Calculated properties

At the r2SCAN with HSE06 band edges level, Mg on Ho's site in Ba2Ho(BO3)2Cl in P21/m (in the growth that favours it most) (remark: further charges may be stable) shows a formation energy with Fermi level in mid gap of 0.25 eV.